[r2SCAN+SOC] Sr2Au3Ga4Sb (C222), substitutional In on the Ga site (In_{Ga}) (site 1 of 3), 1 in 12 (remark: doubtful: it includes the strain energy of another functional's geometry): substitution energy = 0.08 eV
[r2SCAN+SOC] stannite-type Cu2ZnGeTe4, substitutional As on the Cu site (As_{Cu}), 1 in 8 (remark: doubtful: it includes the strain energy of another functional's geometry): substitution energy = 2.38 eV
[MACE-MPA-0 (machine-learned potential)] Ru3AuAl4 (Pmmm), Ge substituting for Al (next to 6 Al and 8 Ru), 1 in 16: substitution energy = 0.78 eV
[r2SCAN+D3(BJ)] AlSnO3 (P-31m), substitutional Zn on the Al site (Zn_{Al}), 1 in 6: substitution energy = 6.68 eV
[r2SCAN meta-GGA] Al6Ge5 (R-3c), substitutional Sb on the Ge site (Sb_{Ge}) (6-fold site), 1 in 30 (remark: doubtful): substitution energy = 0.71 eV
[optB88-vdW] Ru2Al3 (I4/mmm), Ga substituting for Ru, 1 in 18 (remark: doubtful: it includes the strain energy of another functional's geometry): substitution energy = 1.59 eV
[r2SCAN meta-GGA] Sr2In3 (C2/m), Pb substituting for In (site 1 of 3), 1 in 18: substitution energy = -0.23 eV
[MACE-MPA-0 (machine-learned potential)] Y2RuNi (P4/mmm), substitutional Ta on the Y site (Ta_{Y}), 1 in 16: substitution energy = 0.21 eV
[DFT-LDA] tetragonal scheelite bismuth vanadate, substitutional As on the Bi site (As_{Bi}), 1 in 4 (remark: doubtful: it includes the strain energy of another functional's geometry): substitution energy = 2.61 eV
[GGA-PBEsol] In2Au2Sn3 (I4mm), substitutional Ag on the In site (Ag_{In}) (12-fold site), 1 in 10: substitution energy = 0.31 eV
[GGA-PBEsol] LiSc2NbN4 (Fmm2), substitutional O on the N site (O_{N}) (next to 1 Li, 1 Nb and 4 Sc), 1 in 16: substitution energy = -2.85 eV
[r2SCAN meta-GGA] Pt9AlSn2 (P4/mmm), Ni substituting for Pt (site 3 of 4), 1 in 36: substitution energy = 0.29 eV
[GGA-PBEsol] ditungsten boride (W2B) (I4/mcm), substitutional Al on the B site (Al_{B}), 1 in 8: substitution energy = 2.25 eV
[GGA-PBEsol] SrTa4O11 (P6_322), substitutional S on the O site (S_{O}) (site 2 of 3), 1 in 22: substitution energy = 3.94 eV
[vdW-DF-cx] ZrSn4S7Se3 (P3m1), substitutional As on the Se site (As_{Se}) (site 1 of 3), 1 in 9 (remark: doubtful: it includes the strain energy of another functional's geometry): substitution energy = 1.57 eV
[r2SCAN+D3(BJ)] ordered In0.5Ga0.25Al0.25Sb (P-4m2), substitutional Tl on the In site (Tl_{In}) (site 2 of 3), 1 in 8: substitution energy = 0.71 eV
[optB86b-vdW] TaCr2 (Fd-3m), substitutional Ru on the Cr site (Ru_{Cr}), 1 in 16 (remark: doubtful: it includes the strain energy of another functional's geometry): substitution energy = -0.01 eV
[r2SCAN meta-GGA] La5Ni5Cu2 (C2/m), Y substituting for La (11-fold site), 1 in 15: substitution energy = -0.21 eV
[r2SCAN meta-GGA] rock-salt niobium carbide, substitutional Ag on the Nb site (Ag_{Nb}), 1 in 16: substitution energy = 6.32 eV
[PET-OMAD-S (machine-learned potential)] Mg2Y3Au2AgIn (Cm), substitutional Pt on the Au site (Pt_{Au}), 1 in 6: substitution energy = -0.69 eV
[GGA-PBEsol] D022 titanium trialuminide, substitutional Fe on the Ti site (Fe_{Ti}), 1 in 9: substitution energy = 1.29 eV
[mBEEF] La2BiO2 (I4/mmm), substitutional Nb on the La site (Nb_{La}), 1 in 10 (remark: doubtful: it includes the strain energy of another functional's geometry): substitution energy = 4.62 eV
[HSE06 hybrid DFT] ordered Sn0.4375Ge0.125Si0.4375 (P2), substitutional Sb on the Sn site (Sb_{Sn}) (site 4 of 5), 1 in 14: substitution energy = 0.75 eV
[GGA-PBEsol] Ca2Al3Si4 (P2_1), substitutional Na on the Ca site (Na_{Ca}) (site 1 of 2), 1 in 8: substitution energy = 1.25 eV